Calculated properties

When the reaction Mo((CH3)3CN)2(N(CH3)2)2* → Mo((CH3)3CN)2(N(CH3)2)* + N(CH3)2* on Si-terminated tetragonal MoSi2(112) precovered with 2.4 N(CH3)2 per nm² (1.65 nm² surface supercell) is calculated with rev-vdW-DF2 (remark: the surface itself rearranges; the layer rearranges into a higher form than its reference, and a lower one may exist), the molybdenum-nitrogen distance in the activated complex (bond being broken) is 2.59 Å, the ν‡ (magnitude of the imaginary frequency, fixed slab) is 121 1/cm, the Bader charge on the adsorbate in the transition state (net) is -1.29 e and the ΔE_ZPE‡ for the forward reaction is -0.01 eV.